Simulation summary

rev-vdW-DF2//r²SCAN+rVV10 run on clean RuO2(110) surface, etch step CH3F(g) → CH3 (on 1 Ru) + F (on 1 Ru) (CH3F breaking its C-F bond), surface area of 1.18 nm² per cell (remark: not checked against measurements; its electronic state is in doubt; r2SCAN+rVV10's magnetism here may be an artefact) finished: intrinsic barrier from the adsorbed state = 1.40 eV, apparent activation barrier relative to the separated reactants = 0.65 eV, transition-state energy relative to the final state, ETS − EFS = 1.39 eV